Simulation summary

r²SCAN run on Ag3Br2F (Cmc21) finished: V/N = 21.6 Å³/atom
r2SCAN+rVV10 run on Cs2CaCdI6 (P-3m1) finished: V/N = 42.9 Å³/atom